{"formula": "Ti6InGaN2", "sg": "Fm-3m", "xc": "GGA-PBEsol", "remark": "doubtful: the cell and its end members may not have kept one structure", "ΔE_mix vs. Pm-3m Ti3InN and Pm-3m Ti3GaN [meV atom⁻¹]": 7.618}